Computed values

formula  symmetry  method  remark  result
Sr-Co-Mg-Ga compound SrCoMgGa2  P4/mmm  MACE-MPA-0 (machine-learned potential)  without LO-TO splitting  top zone-centre optical mode 352 cm^-1
Ag-Pt-Cu-Al compound AgPt3Cu2Al3  Pmm2  vdW-DF  -  D(E) averaged from about 0.2 eV below to about 0.2 eV above E_F 0.408 states/eV per atom
Nb-Au compound NbAu  P4/mmm  GGA-PBEsol  -  lowest optical-branch frequency at the BZ center (negative for an imaginary mode) 133.1 cm^-1
ordered MgGa0.5Al1.5O4  R3m  r²SCAN  doubtful  hole eff. mass (directional harmonic avg.) 1.978 m0